Simulation summary

r2SCAN + spin-orbit coupling predicts that Y2Rh3Ge (space group R-3m, no. 166) (r2SCAN-relaxed structure) has a ρλ along the a axis at constant λ of 20.3 ×10⁻¹⁶ Ω m², a ρ₀λ product along c (constant mean free path approximation) of 8.17 ×10⁻¹⁶ Ω m² and a resistivity times electron mean free path (same λ for all states, from the directional mean of the conductivity) of 13.6 ×10⁻¹⁶ Ω m². hybrid DFT (HSE06) gives half-Heusler MgAuSn (r2SCAN-relaxed structure) a ρ₀ × λ, isotropic constant electron mean free path of 11.9 ×10⁻¹⁶ Ω m². r2SCAN + spin-orbit coupling gives LiSnS2 (space group R-3m, no. 166) (r2SCAN-relaxed structure) (remark: the lattice has imaginary phonons at 295 K in one or more functionals) a ρλ along the a axis at constant λ of 19.1 ×10⁻¹⁶ Ω m², a ρ₀λ product along c (constant mean free path approximation) of 23.6 ×10⁻¹⁶ Ω m² and a resistivity times electron mean free path (same λ for all states, from the directional mean of the conductivity) of 20.4 ×10⁻¹⁶ Ω m². DFT (r2SCAN) gives SrPd3O4 (space group Pm-3n, no. 223) (r2SCAN-relaxed structure) (remark: it has a gap, or nearly one, in some functional, so may be no metal) a ρ₀ × λ, isotropic constant electron mean free path of 111 ×10⁻¹⁶ Ω m².